DFT results

At the DFT (PBEsol) level, Au2CuSn4 [C2/m, No. 12] shows a mean density of states in a window of roughly ±0.2 eV centred on E_F of 0.331 states/eV per atom.
According to DFT (PBEsol), CoNiAl6 [R3m, No. 160] has a mean density of states in a window of roughly ±0.2 eV centred on E_F of 0.669 states/eV per atom, a spin polarization near the Fermi level of -33.59 % and a largest local spin magnetic moment μ_spin of 1.094 μB.
According to HSE06 hybrid DFT, LaCu5 [F-43m, No. 216] (on the lattice of LaAg5) has a mean density of states in a window of roughly ±0.2 eV centred on E_F of 0.648 states/eV per atom.
According to r2SCAN meta-GGA, Ca5Ga4Pb [P4/mmm, No. 123] has a mean density of states in a window of roughly ±0.2 eV centred on E_F of 0.388 states/eV per atom.
At the r2SCAN meta-GGA level, Sc4BiSe3 [Pmmm, No. 47] (+2.4% uniaxial strain along [010]) shows a mean density of states in a window of roughly ±0.2 eV centred on E_F of 0.572 states/eV per atom, a strain energy E_s of 6.079 meV/atom and a uniaxial stress σ (positive in tension) of 3.571 GPa.
At the HSE06 hybrid DFT level, TiCoCuNi [F-43m, No. 216] (remark: doubtful: a missing or small moment may come from starting with too little spin, or none) shows a mean density of states in a window of roughly ±0.2 eV centred on E_F of 0.608 states/eV per atom and an avg. Fermi velocity v_F of 2.614 10⁵ m/s.
According to r2SCAN meta-GGA, MgNi2TaO6 [R3, No. 146] has a mean density of states in a window of roughly ±0.2 eV centred on E_F of 0.215 states/eV per atom, a spin polarization near the Fermi level of 100 % and a largest local spin magnetic moment μ_spin of 1.332 μB.
At the DFT-LDA level, Hf4NbC4 [I4/m] (-3% biaxial strain in the (001) plane) shows a mean density of states in a window of roughly ±0.2 eV centred on E_F of 0.451 states/eV per atom.
According to rMS-RPBEl, HfPt2P2 [P-3m1] has a mean density of states in a window of roughly ±0.2 eV centred on E_F of 0.467 states/eV per atom.
At the DFT (PBEsol) level, Ti2Ru4Ni2B [I4/mmm, No. 139] shows a mean density of states in a window of roughly ±0.2 eV centred on E_F of 0.552 states/eV per atom, a Voigt–Reuss–Hill shear modulus of 117.4 GPa, a polycrystalline Young's modulus (Hill) of 305.5 GPa, an elastic stiffness coefficient c11 of 423.8 GPa, an elastic stiffness coefficient c12 of 157.5 GPa and an elastic stiffness coefficient c13 of 202.9 GPa.
At the DFT-LDA level, YCo3Ni2 [P6/mmm, No. 191] (spins parallel) shows a mean density of states in a window of roughly ±0.2 eV centred on E_F of 1.255 states/eV per atom, a spin polarization near the Fermi level of -63.51 % and a largest local spin magnetic moment μ_spin of 1.451 μB.
According to MS-B86bl, AuCuIn2Bi4 [P3m1] has a mean density of states in a window of roughly ±0.2 eV centred on E_F of 0.481 states/eV per atom.
According to HSE06 hybrid DFT, FeRhPd2 [P4/mmm, No. 123] has a mean density of states in a window of roughly ±0.2 eV centred on E_F of 0.291 states/eV per atom, a spin polarization near the Fermi level of -28.46 % and a largest local spin magnetic moment μ_spin of 3.607 μB.
According to r2SCAN meta-GGA, Ba2DyBiO6 [Fm-3m, No. 225] (at 6 GPa) (remark: doubtful: the average over energy may be far from the value at the Fermi level itself, and can even change the other way) has a mean density of states in a window of roughly ±0.2 eV centred on E_F of 0.316 states/eV per atom.
According to HSE06 hybrid DFT, Ti2Nb5 [C2/m, No. 12] has a mean density of states in a window of roughly ±0.2 eV centred on E_F of 1.103 states/eV per atom.
According to LDA (VWN), AuAgPd2In [R3m, No. 160] has a mean density of states in a window of roughly ±0.2 eV centred on E_F of 0.435 states/eV per atom.
At the r2SCAN meta-GGA level, HfTaW2C4 [C2/m] (-0.8% biaxial strain in the (001) plane) shows a mean density of states in a window of roughly ±0.2 eV centred on E_F of 0.195 states/eV per atom, a strain energy E_s of 3.392 meV/atom and a mean in-plane normal stress in the tension-positive convention of -6.117 GPa.
At the mBEEF level, MgHf2Ni4Al [P-3m1, No. 164] (+1% biaxial strain in the (10-10) plane, other dimensions held) shows a mean density of states in a window of roughly ±0.2 eV centred on E_F of 0.601 states/eV per atom.
At the PBEsol+SOC level, Au2NiSn [R3m] (+3.6% shear strain between [1-100] and [0001]) shows a mean density of states in a window of roughly ±0.2 eV centred on E_F of 0.563 states/eV per atom and an avg. Fermi velocity v_F of 5.946 10⁵ m/s.
At the DFT-LDA level, AgSn [P6_3/mmc, No. 194] shows a mean density of states in a window of roughly ±0.2 eV centred on E_F of 0.348 states/eV per atom, an avg. Fermi velocity v_F of 11.75 10⁵ m/s and an energy relative to the CsCl-type phase of -115.5 meV/atom.
At the OFR2 level, VNi5Cu2 [I4/mmm] (+2.4% biaxial strain in the (001) plane) shows a mean density of states in a window of roughly ±0.2 eV centred on E_F of 0.657 states/eV per atom.
At the HISS level, Ni5PbAs [P4/mmm, No. 123] (on the lattice of Ni5GeAs) shows a mean density of states in a window of roughly ±0.2 eV centred on E_F of 0.319 states/eV per atom.
According to WC, ZrPt6Ag [P4/mmm, No. 123] (-1.2% biaxial strain in the (001) plane) has a mean density of states in a window of roughly ±0.2 eV centred on E_F of 0.835 states/eV per atom.
According to r2SCAN meta-GGA, VW3N5 [Cm, No. 8] (on the lattice of Nb3VN5) has a mean density of states in a window of roughly ±0.2 eV centred on E_F of 0.323 states/eV per atom, a spin polarization near the Fermi level of 43.74 % and a largest local spin magnetic moment μ_spin of 1.794 μB.
At the DFT-LDA level, PdSnS4 [P2/m] (remark: doubtful: it relaxed to a cell whose proportions differ from the given one's by over 8%) shows a mean density of states in a window of roughly ±0.2 eV centred on E_F of 0.166 states/eV per atom.
At the HSE06 hybrid DFT level, Cd2GeSiAs4 [I-42m, No. 121] (on the lattice of Cd2SnSiAs4) shows a mean density of states in a window of roughly ±0.2 eV centred on E_F of 0.052 states/eV per atom.
According to HSE12s, ZrVCu2Ga4 [P4mm, No. 99] (+1.5% uniaxial strain along [100]) has a mean density of states in a window of roughly ±0.2 eV centred on E_F of 0.399 states/eV per atom.
According to r2SCAN-L, NbSiC2 [R3m] (on the lattice of TiSiC2) has a mean density of states in a window of roughly ±0.2 eV centred on E_F of 0.435 states/eV per atom and an avg. Fermi velocity v_F of 3.393 10⁵ m/s.
At the HSE06 hybrid DFT level, FeCuSbAsS6 [R3] shows a mean density of states in a window of roughly ±0.2 eV centred on E_F of 0.182 states/eV per atom, a spin polarization near the Fermi level of 55.69 % and a largest local spin magnetic moment μ_spin of 0.393 μB.
According to WC, HgSe2 [Fm-3m, No. 225] (on the lattice of ZnSe2) has a mean density of states in a window of roughly ±0.2 eV centred on E_F of 0.669 states/eV per atom and an avg. Fermi velocity v_F of 7.269 10⁵ m/s.
According to HSE06 hybrid DFT, Pt2Si3 [P6_3/mmc, No. 194] (+3% biaxial strain in the (10-10) plane) has a mean density of states in a window of roughly ±0.2 eV centred on E_F of 0.230 states/eV per atom.
According to DFT (PBEsol), Ir3PtAl4 [P2/m, No. 10] has a mean density of states in a window of roughly ±0.2 eV centred on E_F of 0.346 states/eV per atom.